Computed values

| Formula | Symmetry | Case | Method | Remark | Result |
|---|---|---|---|---|---|
| wurtzite AlN | P63mc | interstitial Na | r2SCAN | - | nearest-neighbour distance dNN of Na (neighbour: N), charge +1 2.10 Å |
| ordered Sc0.125Al0.875N | Cm | point defect Na_i, atomically ordered alloy | HSE06 | - | nearest-neighbour distance dNN of Na (neighbour: N), charge +1 2.12 Å; nearest-neighbour distance dNN of Na (neighbour: N), charge 0 2.14 Å |
| β-Si3N4 | P63/m | Na on Si's site | HSE06 | this charge state isn't settled | nearest-neighbour distance dNN of Na (neighbour: N), charge +3 2.30 Å; Δr(Na) from the lattice site, q = +3 2.57 Å; nearest-neighbour distance dNN of Na (neighbour: N), charge 0 2.38 Å; Δr(Na) from the lattice site, q = 0 2.26 Å; nearest-neighbour distance dNN of Na (neighbour: N), charge -1 2.22 Å; Δr(Na) from the lattice site, q = -1 2.14 Å |
| silicon carbodiimide nitride (Si2CN4) | Aea2 | point defect Na_i | r2SCAN | - | nearest-neighbour distance dNN of Na (neighbour: N), charge +1 2.42 Å |